Calculated properties

1. V_O + H near the interface of a-HfO2 on a-In2O3, z = 0.6 Å into amorphous In2O3, with z = 0 at interface 1: HSE (remark: one site in one model; a metastable level; the glass itself may hold the carrier; the passivant doesn't stay bonded at the defect; this method missed its lab check) Et − Ev (+2/+1), a-In2O3 1.55 eV